First-principles data

When Sr2Pd5Sn4 (Fmmm, #69) is calculated with DFT (r2SCAN), the electronic density of states N(EF) with SO coupling is 0.57 per eV per atom.

When Rh5Si3 (Pbam, #55) is calculated with DFT (r2SCAN), the plasma frequency is 2.74 eV, the root-mean-square Fermi velocity is 2.70 ×10⁵ m/s, the bulk resistivity × electron mean free path is 19.4 ×10⁻¹⁶ Ω m², the minimum unscreened plasma frequency is 2.11 eV, the largest principal plasma frequency is 3.02 eV and the resistivity × MFP along the best axis is 16.4 ×10⁻¹⁶ Ω m².

We ran r2SCAN+rVV10 on Sb(SH)S (Pnma, #62) and found that its mean atomic volume is 20 A^3/atom.

We ran DFT (r2SCAN) on DyRu2Zn20 (Fd-3m, #227) and found that its average Bader charge of Dy is 1.44 e, its average Bader charge of Ru is -0.82 e and its average Bader charge of Zn is 0.01 e.

We ran DFT (r2SCAN) on Sc2Pd2Al (C2/c, #15) and found that its average Bader charge of Sc is 1.57 e, its average Bader charge of Pd is -1.94 e and its average Bader charge of Al is 0.75 e.

When AgMgGaTe3 (Cm) is calculated with r2SCAN+rVV10 shifted to the HSE06 gap, the calculated absorption edge offset above Eg is 0.15 eV, the direct absorption onset at α = 10 μm⁻¹ is 2.61 eV, the direct optical absorption coefficient α at λ = 589 nm is 6.1 per μm and the ideal solar cell efficiency for a 0.5 μm thick absorber with direct absorption only is 28.2 %.

We ran r2SCAN+rVV10 on C22H20F4I2N4O2 (P-1, #2) and found that its formation enthalpy is -0.2 eV per atom.

We ran r2SCAN+rVV10 on ZnBeTe2 (I-42d, #122) and found that its mean atoms-in-molecules (AIM) basin volume for Zn is 16.5 Å3, its mean atoms-in-molecules (AIM) basin volume for Be is 3.0 Å3 and its mean atoms-in-molecules (AIM) basin volume for Te is 40.4 Å3.

When CmV(PO4)2 (C2, #5) is calculated with r2SCAN+U, the separation of the two highest valence bands in the VBM spin channel is 0.30 eV.

We ran DFT (r2SCAN) on Pa2N2S (P-3m1) and found that its mean atomic volume is 17 A^3/atom.

We ran DFT (r2SCAN) on La2ZnGa3Al4 (P-4m2, #115) and found that its mean atoms-in-molecules (AIM) basin volume for La is 23.4 Å3, its mean atoms-in-molecules (AIM) basin volume for Zn is 21.6 Å3, its mean atoms-in-molecules (AIM) basin volume for Ga is 27.6 Å3 and its mean atoms-in-molecules (AIM) basin volume for Al is 13.0 Å3.

When Y3IrIn3Si2 (P-62m, #189) is calculated with DFT (r2SCAN), the silicon electric field gradient (Vzz) is -3.21 ×10²¹ V/m² and the electric field gradient asymmetry η at the silicon nucleus is 0.00.

When C12H14N2O3S (P-1, #2) is calculated with r2SCAN+rVV10, the electron band mass is 4.30 mₑ.

When C4H6O6 (P2_1, #4) is calculated with r2SCAN with spin–orbit coupling, the SOC-induced valence-band spin splitting is 1 meV and the SOC-induced conduction-band spin splitting is 0.00 meV.

We ran DFT (r2SCAN) on Hf3Zn2Al3 (Cmcm, #63) and found that its nearest-neighbour Zn–Al distance is 2.44 Å and its nearest-neighbour Hf–Al distance is 2.80 Å.

When Rb2Au2ZrTe4 (C222, #21) is calculated with r2SCAN+rVV10, the rubidium electric field gradient (Vzz) is -1.27 ×10²¹ V/m², the electric field gradient asymmetry η at the rubidium nucleus is 0.24, the Rb quadrupolar coupling constant CQ (absolute value) is 4.09 MHz, the max. NQR freq. (Rb) is 2.06 MHz, the zirconium electric field gradient (Vzz) is 1.35 ×10²¹ V/m² and the electric field gradient asymmetry η at the zirconium nucleus is 0.00.

We ran r2SCAN+U on MnCr2MoO8 (Cmmm) and found that its partial DOS of Mn 3d states at EF per eV and Mn atom is 0.085, its partial DOS of Cr 3d states at EF per eV and Cr atom is 0.58, its partial DOS of Mo 4d states at EF per eV and Mo atom is 0.29 and its partial DOS of O 2p states at EF per eV and O atom is 0.20.

We ran DFT (r2SCAN) on Mn(O2)2 (P2/m, #10) and found that its saturation magnetization is 0.67 T and its electron spin polarisation at εF is 100 %.

When Eu2O2(CN2) (P-3m1) is calculated with DFT (r2SCAN), the partial DOS of Eu 5d states at EF per eV and Eu atom is 0.015, the partial DOS of Eu 4f states at EF per eV and Eu atom is 0.63, the partial DOS of C 2p states at EF per eV and C atom is 0.001, the partial DOS of O 2p states at EF per eV and O atom is 0.066 and the partial DOS of N 2p states at EF per eV and N atom is 0.11.

When CoSb2O6 (P4_2/mnm, #136) is calculated with r2SCAN+U, the Curie–Weiss θ is -13 K.

When YScPd2Al4 (Amm2, #38) is calculated with DFT (r2SCAN), the real part of the dielectric function at 633 nm is -2.7 and the optical dielectric constant (imaginary part, 633 nm) is 19.

We ran DFT (r2SCAN) on Sc3Ru2Ag (P4/mmm) and found that its per-atom electron population of the occupied Sc(3d) states is 1.8, its occupied Sc 3d band center relative to the Fermi level is -1.97 eV, its per-atom electron population of the occupied Ru(4d) states is 7.6, its occupied Ru 4d band center relative to the Fermi level is -2.02 eV, its per-atom electron population of the occupied Ag(4d) states is 9.8 and its occupied Ag 4d band center relative to the Fermi level is -5.40 eV.

We ran DFT (r2SCAN) on Li3Sm2DySe6 (C2/m, #12) and found that its electron band mass is 0.44 mₑ.

When RaThSb2 (R-3m, #166) is calculated with r2SCAN+rVV10, the occupied Sb 5p band centre relative to the VBM is -1.42 eV.

We ran DFT (r2SCAN) on Ta5Ni4P4 (I4/m, #87) and found that its average interband ε₂ between 800 and 2500 nm is 40.

When WMoRh4 (C2/m, #12) is calculated with DFT (r2SCAN), the elastic tensor component C11 is 445 GPa, the elastic tensor component C12 is 260 GPa, the elastic tensor component C13 is 157 GPa, the elastic tensor component C22 is 420 GPa, the elastic tensor component C23 is 245 GPa and the elastic tensor component C33 is 486 GPa.

We ran r2SCAN+U+rVV10 shifted to the HSE06 gap on Mn2PdO6 (C2/m, #12) and found that its direct absorption onset at α = 1 μm⁻¹ is 3.45 eV, its calculated absorption edge offset above Eg is 0.34 eV, its direct absorption onset at α = 10 μm⁻¹ is 3.64 eV, its direct optical absorption coefficient α at λ = 589 nm is 0.00 per μm and its ideal solar cell efficiency for a 0.5 μm thick absorber with direct absorption only is 2.0 %.

When CePmO2Te (I4mm, #107) is calculated with hybrid DFT (HSE06) (remark: 4f levels left out), the calculated min. direct gap is 2.70 eV.

We ran r2SCAN with spin–orbit coupling on ScIBr2 (C2/m, #12) and found that its SOC-induced valence-band spin splitting is 0.00 meV, its valence-band linear Rashba/Dresselhaus spin-splitting coefficient is 0.00 eV Å, its SOC-induced conduction-band spin splitting is 0.00 meV and its conduction band spin splitting parameter αc is 0.00 eV Å.

We ran hybrid DFT (HSE06) on NaCeP4O12 (P2_1/c, #14) and found that its magnitude of the largest Ce magnetic moment within atomic spheres is 0.95 μ_B.

When Na6MgF8 (Fm-3m, #225) is calculated with DFT (r2SCAN), the average Bader charge of Na is 0.89 e, the average Bader charge of Mg is 1.78 e and the average Bader charge of F is -0.89 e.

When TiVMn2As4 (P2/m, #10) is calculated with DFT (r2SCAN), the average Bader charge of Ti is 1.46 e, the average Bader charge of V is 1.18 e, the average Bader charge of Mn is 0.88 e and the average Bader charge of As is -1.10 e.